Computed values

r2SCAN gives a (0001) slab of rhombohedral FeCo₂Ni₂ in R-3m (d_slab = 10.1 Å) a density of states within about 0.2 eV of the Fermi energy of 1.091 states/eV per atom, a spin polarization ratio near the Fermi energy of -73.51 % and a maximum local spin moment of 2.896 μB.

r2SCAN predicts that the (110) surface of Fe3PtPd2 in Pmmm (4.3 Å film) (remark: doubtful: it includes the strain energy of another functional's geometry) has a surface energy of 1.75 J/m2.

r2SCAN predicts that TiTa2Nb2C4 in Cm has a density of states within about 0.4 eV of the Fermi energy of 0.393 states/eV per atom and an alloy formation enthalpy from the I4/m parent compounds TiNb₄C₄ and TiTa₄C₄ of -1.915 meV/atom.

PET-OMat-S (machine-learned potential) predicts that tetragonal SrCo₂Sb₂ in I4/mmm has a softest optical mode frequency at q = 0 (negative if unstable) of 66.65 cm⁻¹.

PBEsol predicts that rhombohedral MgYPd₄Sn₂ in R-3m has a cell volume per atom of 17.7 Å³ per atom.

SevenNet-0 (machine-learned potential) gives Cd4S3Se in C2/m a cell volume per atom of 21.6 Å³ per atom.

LDA gives a nitrogen dopant on an oxygen site (N_O) (site 2 of 2) in a sheet of ScOI (substitution level 1/8) (remark: doubtful) a work function φ of 6.25 eV.

r2SCAN+SOC gives a (110) slab of cubic HfRuSb in F-43m (d_slab = 8.8 Å) a theoretical E_gap of 0.00 eV.

PBEsol predicts that tetragonal MgAc₂O₄ in I4/mmm has a θ_D from the mean sound velocity of 405.6 K.

PBEsol gives a vanadium dopant on a titanium site (site 2 of 2) in tetragonal Zr₂Ti₄CrN₇ in I4/mmm (V doping level: 5%) (remark: not the ground state; doubtful) a density of states within about 0.4 eV of the Fermi energy of 0.419 states/eV per atom, a spin polarization ratio near the Fermi energy of -0.78 %, a total magnetic moment per cell of 10.15 μB and a maximum local spin moment of 2.082 μB.

rev-vdW-DF2 predicts that a (11-20) slab of hexagonal LiBa₂AgP₂ in P-6m2 (d_slab = 6.7 Å) has a theoretical minimum direct energy gap of 0.416 eV.

BEEF-vdW predicts that orthorhombic InSbTe₃ in Pnma has a m_e* of 0.28 m0.

r2SCAN gives Ba2AgO4 in I4/mmm a cell volume per atom of 16.2 Å³ per atom.

SG4 predicts that a silver dopant on a niobium site (Ag_Nb) (7-fold site) in tetragonal Nb₅Se₄ in I4/m (substitution level 1/15) has a density of states within about 0.4 eV of the Fermi energy of 0.474 states/eV per atom.

rev-vdW-DF2 gives Ag substituting for Co in Co2AlSi2 in P-3m1 (1 in 12) (remark: doubtful: it includes the strain energy of another functional's geometry) an energy of substitution of 2.57 eV.

r2SCAN+D3(BJ) gives monoclinic Au₄Ag₇Sb in C2/m a cell volume per atom of 17.6 Å³ per atom.